First-principles data

compound & symmetry & system & theory & remark & highest-frequency Γ mode without LO–TO splitting [cm^-1] \\
\hline
Ag2 Al6 Co1 Ru1 & P3m1 & - & SevenNet-0 (machine-learned potential) & without LO-TO splitting & 347 \\
Co3 Ni1 & P4/mmm & - & DFT (LDA) & without LO-TO splitting & 273 \\
C7H8Se & P2_1 & at 1 GPa & r²SCAN+D3(BJ) & without LO-TO splitting & 3213 \\
B2 WMo & - & +2% biaxial strain in the (001) plane, other dimensions held & SevenNet-0 (machine-learned potential) & without LO-TO splitting & 67 \\
HgGa2O2Se2 & P1 & - & DFT-PBEsol & without LO-TO splitting & 648 \\
barium metaphosphate & C2/c & - & SevenNet-0 (machine-learned potential) & without LO-TO splitting & 1144 \\
HZO & I4_1/a & -1% biaxial strain in the (001) plane & DFT-PBEsol & without LO-TO splitting & 716 \\
Co1 Ni2 Si1 & F-43m & - & HSEsol & without LO-TO splitting & 319 \\
Hf1 Ni2 Si2 Ti1 & R3m & - & DFT-PBEsol & without LO-TO splitting & 357 \\
AgCo5Al6 & Cmmm & - & SevenNet-l3i5 (machine-learned potential) & without LO-TO splitting & 338 \\
MnFe2Ni8 & C2/m & - & MEAM (force field) & without LO-TO splitting & 300 \\
Sr2IrRhZn4 & Amm2 & - & PET-OMAD-S (machine-learned potential) & without LO-TO splitting & 216 \\
NpP & Pm-3m & - & DFT-r2SCAN & doubtful; without LO-TO splitting & 153 \\
Co1 N2 Sn2 & I4/mmm & - & MACE-MPA-0 (machine-learned potential) & doubtful: it relaxed to a cell whose proportions differ from the given one's by over 8%; without LO-TO splitting & 482 \\
HfZrS2Te2 & - & sheet, +1% uniaxial strain in its plane, at right angles to a shortest lattice vector & DFT-r2SCAN & doubtful: the k-mesh, or the interpolation on it, may be too coarse; without LO-TO splitting & 299 \\
Ag1 Ir6 Pt1 & P4/mmm & - & DFT-PBEsol & without LO-TO splitting & 210 \\